Computed values

ScTi4N5 in Immm, No. 71, (010) surface plane by the study of adsorption in HSE06+D4 (starting from r²SCAN's structures) => OH adsorption energy (HSE06+D4) -1.31 eV, HSE06-D4 E_ad of Cl -2.23 eV, HSE06+D4 adsorption energy difference ΔE_Cl* − ΔE_OH* -0.92 eV
AgSbO3 in R-3c, No. 167, (11-26) surface plane, slab: large by the study of adsorption in HSE06+D4 (starting from r²SCAN's structures) => OH adsorption energy (HSE06+D4) -0.16 eV
HgHfO3 in P-1, No. 2, (10-1) surface plane by the study of adsorption in HSE06+D4 (starting from r²SCAN's structures) => OH adsorption energy (HSE06+D4) 1.75 eV
ilmenite NiTiO3 in R-3, No. 148, (0001) surface plane, slab: large by the study of adsorption in HSE06+D4 (starting from r²SCAN's structures) => OH adsorption energy (HSE06+D4) 1.31 eV
MgHfO3 in R-3, (10-14) surface, slab: large by the study of adsorption in HSE06+D4 (starting from r²SCAN's structures) => OH adsorption energy (HSE06+D4) 1.51 eV
Cu4Mg4NiO9 in C2/m, No. 12, (80-1) surface plane, slab: large by the study of adsorption in HSE06+D4 (starting from r²SCAN's structures) => OH adsorption energy (HSE06+D4) 1.72 eV
LiMnCrO4 in P4_122, No. 91, (110) surface plane, slab: large by the study of adsorption in HSE06+D4 (starting from r²SCAN's structures) => OH adsorption energy (HSE06+D4) 0.74 eV
La2TiO5 in Pnma, No. 62, (210) surface plane, slab: large by the study of adsorption in HSE06+D4 (starting from r²SCAN's structures) => OH adsorption energy (HSE06+D4) 1.69 eV
Bi2Si3O9 in P6_3/m, No. 176, (0001) surface plane, slab: large by the study of adsorption in HSE06+D4 (starting from r²SCAN's structures) => OH adsorption energy (HSE06+D4) 2.53 eV
inverse trirutile Cr2WO6 in P42/mnm, (001) surface, slab: large by the study of adsorption in HSE06+D4 (starting from r²SCAN's structures) => OH adsorption energy (HSE06+D4) 0.21 eV
Bi2SbO6 in C2/c, No. 15, (100) surface plane, slab: large by the study of adsorption in HSE06+D4 (starting from r²SCAN's structures) => OH adsorption energy (HSE06+D4) 2.31 eV
HP-Bi2O3 in P31c, (10-10) surface, slab: large by the study of adsorption in HSE06+D4 (starting from r²SCAN's structures) => OH adsorption energy (HSE06+D4) 1.44 eV
ilmenite NaBiO3, (0001) surface plane, slab: large by the study of adsorption in HSE06+D4 (starting from r²SCAN's structures) => OH adsorption energy (HSE06+D4) 2.37 eV
Cu3AuH in Pm-3m, No. 221, (111) surface plane by the study of adsorption in HSE06+D4 (starting from r²SCAN's structures) => OH adsorption energy (HSE06+D4) 0.00 eV
GdTaO4 in P2/c, (010) surface, slab: large by the study of adsorption in HSE06+D4 (starting from r²SCAN's structures) => OH adsorption energy (HSE06+D4) 2.00 eV
CuZnGeO4 in P2_1/c, No. 14, (010) surface plane by the study of adsorption in HSE06+D4 (starting from r²SCAN's structures) => OH adsorption energy (HSE06+D4) 1.45 eV